Formula  System  Method  Remark  Quadrupole coupling C_Q of ¹⁷O [MHz]  Field-gradient asymmetry η
InGaZnO4 (amorphous, low density, 4.75 g/cm³)  O atom (bonded to 1 In, 1 Ga and 1 Zn; 3.86 Å from the defect) at interstitial H (charge -1; as H on metal; nearest metals Ga at 1.6 Å, Zn at 2.4 Å, Ga at 3.3 Å, Zn at 3.4 Å and Zn at 3.5 Å)  r²SCAN  such values missed their lab check; a learned potential made the glass; usually not the lowest form at this charge  -4.24  0.41